First-principles data

Within AM05, a (11-20) slab of SrAu3 (space group No. 166) (t_film = 7.0 Å) (remark: doubtful) is found to have a work function of 3.71 eV.
The (100) surface of Sc5GeTe5 (space group C2/m) (6.0 Å film) was studied in DFT-PBEsol, where its work function equals 4.08 eV.
Within DFT-r2SCAN, a (100) slab of TiAl3-type VPd3 (t_film = 5.7 Å) (remark: not the ground state; doubtful) is found to have a work function of 4.56 eV.
A (100) slab of LaCuAlSi2 (space group No. 119) (t_film = 8.1 Å) was studied in DFT-r2SCAN, where its work function equals 3.75 eV.
A film, in (101) orientation, of MgZr2Au3 (~12 Å thick ({301} of the parent tetragonal lattice), outermost Au replaced by Ag) was studied in vdW-DF-C09, where its work function equals 3.55 eV.
A (101) slab of Ca2Pd3 (space group No. 127) (t_film = 10.7 Å) was studied in DFT-r2SCAN, where its work function equals 2.96 eV.
Within rev-vdW-DF2, a two-dimensional crystal of Nb2Se (space group No. 129) (3-layer slab) is found to have a work function of 4.20 eV.
Within DFT-HSE06, a (10-10) slab of Y3Ag2Al (space group No. 164) (t_film = 8.7 Å) is found to have a work function of 2.91 eV.
The (100) surface of Pt4Pd3 (space group Immm) (4.1 Å film) was studied in DFT (LDA), where its work function equals 5.19 eV.
The (101) surface of Sc3PdAg2 (space group P4/mmm) (9.5 Å film) was studied in DFT-r2SCAN, where its work function equals 3.45 eV.
The (11-20) surface of Ti4SnPN2 (space group P-6m2) (6.2 Å film) was studied in DFT-r2SCAN, where its work function equals 3.79 eV.
Within DFT-r2SCAN, a (110) slab of MnPdAl2 (space group No. 123) (t_film = 8.0 Å) is found to have a work function of 4.77 eV.